Simulation summary

amorphous ternary oxide containing gallium and zinc in a mole ratio of 1 to 5, O atom (bonded to 3 Zn; 3.19 Å from the defect) at an O vacancy holding one H (charge -1; as H on metal; the missing O was bonded to 4 Zn; nearest metals Zn at 1.7 Å, Zn at 2.1 Å, Zn at 2.2 Å, Zn at 2.7 Å and Ga at 3.1 Å) | r²SCAN (remark: such values missed their lab check; a learned potential made the glass; it may ionize in a larger cell; metals trap two of the electrons, and in HSE06 such forms are almost never as stable as charge +1) | electric quadrupole coupling constant C_Q of the O-17 nucleus 4.34 MHz | asymmetry parameter η of the electric field gradient tensor 0.35